Calculated properties

Compound, Space group, Theory, Remark, Result
Pt3PdBa4, "Pmm2, #25", r²SCAN, "metallic, and in good metals electrons carry most of the heat", B/G 2.52; longitudinal acoustic velocity 2.76 km s⁻¹; sound velocity vT (shear mode) 1.41 km s⁻¹; mean acoustic wave velocity 1.58 km s⁻¹; θ_Debye 151 K; minimum lattice thermal conductivity 0.32 W/m-K
RbHP2O6, "C2/c, #15", r²SCAN, -, hole effective mass at 11° from the a* axis 3.7 m0; hole band mass in a direction inclined at 11° to [001] 40 m0
C13H13NO2S, P-1, HSE06, -, calculated band gap 3.61 eV
AcYRb2Se4, "P2/m, #10", HSE06, -, calculated lowest direct bandgap 2.97 eV; calculated fundamental gap including spin–orbit effects 2.79 eV; calculated lowest direct energy gap with spin–orbit effects 2.81 eV